When Zn2CoGa3O8 (R-3m) is calculated with r2SCAN, the rigidity modulus is 89 GPa and the Young modulus is 233 GPa.